DFT results

formula	symmetry	case	functional	ionization energy [eV]
NaBaPdH3(0001) surface	P63/mmc, No. 194	half a plane of Na termination above BaPdH3, from the bulk band edges	r²SCAN	2.6
YScO3(10-11) surface	R-3, No. 148	O termination above Sc, from the bulk band edges	HSE06	6.7
SrCaO2	I41/amd	(100) surface, ending in SrCaO2 over SrCaO2, from the bulk band edges	r²SCAN	4.0
filled skutterudite CeRu4P12(110) surface	-	half a plane of P termination above Ru2P2, from the bulk band edges	r²SCAN	5.1
ordered AgGa0.5Al0.5Te2(001) surface	I-4, No. 82	half a plane of AgGa termination above 2 Te, from the bulk band edges	HSE06	5.4
BaMnP2O7(01-1) surface	P-1, No. 2	O termination above O and Ba, from the bulk band edges	HSE06	6.1
beta-B2O3(010) surface	-	O termination above B, from the bulk band edges	r²SCAN	8.3
C2H5CdN3O5S(110) surface	P-1, No. 2	H termination above H, H, H, O, O, CN and H, from the bulk band edges	r2SCAN+rVV10	6.9